Simulation summary

slab of Si(111) whose top-layer atoms are each capped with one H, etch step (*Si)SiH2Cl + HF(g) + H2O(g) → *SiH + H2O(g) + SiH2ClF(g) (HF breaking the last Si-Si back bond, with H2O as the proton's relay), 1.15 nm² cell; transition-state theory on HSE06-D3(BJ)//r2SCAN+rVV10 (remark: r2SCAN+rVV10 missed its lab check on barriers); log10 of the rate constant of crossing the barrier in s⁻¹ (from the adsorbed state, 25 °C): -9.8; log10 of the rate constant of crossing the barrier in s⁻¹ (from the adsorbed state, 250 °C): -1.3; log10 of the rate constant of crossing the barrier in s⁻¹ (from the adsorbed state, 600 °C): 3.1